First-principles data

| formula | symmetry | case | method | remark | ⁸⁹Y Fermi contact coupling a_iso [MHz] | A_dip(⁸⁹Y) (A∥ = A_iso + 2A_dip) [MHz] |
|---|---|---|---|---|---|---|
| cubic Y2O3 | Ia-3 | Ca on Y's site next to Si on Y's site, charge -1, spin 1/2, on the Y site with 6 O at a mean 2.28 Å and the Y site with 6 O at a mean 2.28 Å, about C1 symmetry, nucleus: Y with 6 O at 2.22 to 2.68 Å, 3.89 Å from the atom with the most spin | r²SCAN on HSE06 geometries | hardly checked against measurements for such a metal; this charge is never the stable one; the orbital term is left out, and may be large; the isotropic part lacks core polarization | -61.6 | -5.35 |
| ordered Hf0.5Zr0.5O2 | No. 7 | Y–N defect pair (Y_Zr–N_O), polar orthorhombic phase, Hf and Zr in alternate (001) planes, charge +1, spin 1/2, on the O site with 2 Hf and 1 Zr at a mean 2.11 Å, about C1 symmetry, nucleus: Y with 7 O at 2.15 to 3.02 Å and 1 N at 2.62 Å, part of the defect, 2.62 Å from the atom with the most spin | HSE06 hybrid DFT | the isotropic part lacks core polarization | -15.8 | -2.89 |
| Hf1 O2 | No. 29 | Y–Ta defect pair (Y_Hf–Ta_Hf), charge +1, spin 1/2, about C1 symmetry, nucleus: Y with 8 O at 2.18 to 3.04 Å, part of the defect, 2.37 Å from the atom with the most spin | r²SCAN on HSE06 geometries | the electron may be partly the host's own; the isotropic part lacks core polarization | 1.58 | -0.52 |
| hexagonal La2O3 | - | Y–Y defect pair (Y_La–Y_La), charge +1, spin 1/2, about Cs symmetry, nucleus: Y with 7 O at 2.22 to 2.89 Å, part of the defect, 2.56 Å from the atom with the most spin, mean of 2 alike | r²SCAN on HSE06 geometries | the isotropic part lacks core polarization | 8.27 | 0.34 |